Computed values

Task: estimate the PBEsol+DMFT result for Mn5B2 (space group C2/c).
Answer: largest paramagnetic-state d-shell local moment at long times 0.852 Bohr magnetons, largest instantaneous d-electron local moment 2.167 Bohr magnetons and m*/m_band 1.810

Task: estimate the PET-OMat-S (machine-learned potential) result for Mg2SiSe4 (space group Fd-3m) (remark: without LO-TO splitting).
Answer: highest phonon wavenumber at q = 0 (without LO–TO splitting) 374 cm-1

Task: estimate the PBEsol+DMFT result for Nb2AuC (space group P63/mmc) (+3% biaxial strain in the (11-20) plane).
Answer: largest paramagnetic-state d-shell local moment at long times 0.070 Bohr magnetons, largest instantaneous d-electron local moment 1.698 Bohr magnetons and m*/m_band 1.078

Task: estimate the GGA-PBEsol result for Cr3Fe5 (space group Cmmm) ((001) biaxial strain, ε = +2%) (remark: doubtful).
Answer: average volume per atom 10.6 Å^3/atom

Q: What does GW (G0W0 from HSE06) give for C3H5NTe2 (space group P-1) (external pressure of 2 GPa)?
A: The calculated minimum direct band gap is 3.723 eV.

Task: estimate the TASK result for Bi2VAsO8 (space group I-4).
Answer: directionally averaged hole effective mass (harmonic mean) 1.195 m₀ and median optical excitation energy 7.332 eV

Task: estimate the PET-OMat-S (machine-learned potential) result for Cd2Si2PAs3 (space group P1) (P1 order with 58% unlike pairs).
Answer: G_Hill 24.82 GPa, VRH Young's modulus 64.96 GPa, max. Γ phonon freq. (computed cell) 449.3 cm-1, relative energy vs. C2 ordering 88.38 meV per atom, Poisson's ratio (Hill) 0.309 and speed of sound (longitudinal, polycrystalline) 4.436 km/s

Q: What does SCAN+rVV10 give for MnC4N6 (space group P4_2/mnm) (remark: not the ground state; doubtful)?
A: The directionally averaged hole effective mass (harmonic mean) is 5.921 m₀.

Task: estimate the HSEsol result for ordered Ge0.5Si2.5N4 (space group F-43m).
Answer: calculated bandgap 4.76 eV

Q: What does SevenNet-l3i5 (machine-learned potential) give for Hf3GeO (space group Cmcm)?
A: The minimum optical phonon frequency ω_min at the Γ point (imaginary modes negative) is 65.35 cm-1.

Task: estimate the HSE result for Ni12AlSi3 (space group P4/mmm).
Answer: density of states within about 0.4 eV of the Fermi energy 0.537 states/eV per atom

Task: estimate the TASK result for Al4GaNP4 (space group Imm2) (-2% uniaxial strain along [001]) (remark: doubtful: the differences between the cells may be largely numerical noise or rounding).
Answer: conduction-band effective mass 0.30 m₀